Calculations on hydroxylated rutile SnO2(110), with 4.7 terminal OH and 4.7 bridging OH per nm², after replacing 4.7 OH per nm² by Cl (1.29 nm² slab cell) with r2SCAN+rVV10 (remark: from a provisional projection; sensitive to the slab's thickness) yield a mean Cl-Sn ICOHP (added Cl bonded to 1 Sn) of -5.15 eV and a mean Cl-Sn bond order ICOBI (added Cl bonded to 1 Sn) of 0.68.